DFT results

1. amorphous InZnO_x (In/Zn = 1/2), Zn atom (neighbours O at 2.02, 2.06, 2.08 and 2.31 Å; H at 1.65 Å; nearest metal Zn at 3.02 Å; 1.65 Å from the defect) at interstitial H (charge -1; as H on metal; nearest metals Zn at 1.7 Å, Zn at 1.8 Å, In at 2.9 Å, Zn at 3.0 Å and Zn at 3.2 Å): r²SCAN (remark: not checked against measurements; a learned potential made the glass; usually not the lowest form at this charge; without the cell's charged background, about 0.2 eV higher per unit of positive charge; with the core hole its sign may differ) initial-state Zn 1s binding-energy shift (relative to its element's mean in the defect-free film) 0.17 eV, initial-state Zn 1s binding-energy shift (relative to the same atom without the defect) -0.24 eV
2. silicon, nearest-neighbor B_Si–Te_Si pair, net spin 0 μB at charge +1 and 1 μB at charge 0: r²SCAN (remark: depends on the cell's size; this method missed its lab check) transition level above valence band (+1/0) 0.69 eV, transition level below conduction band (+1/0) 0.08 eV